Compound & System & Functional & Remark & Trap energy ET − EV for the +2/0 transition, with respect to the a-InGaZnO₄ valence band [eV] \\
\hline
N substituting for O, with H added, near the a-SiO₂/a-InGaZnO₄ interface & a-InGaZnO₄ side of interface 2, d = 6.3 Å & HISS & one site in one model; the glass itself may hold the carrier; an unsure charge correction; the same calculation in HSE06 missed its lab check & 2.70 \\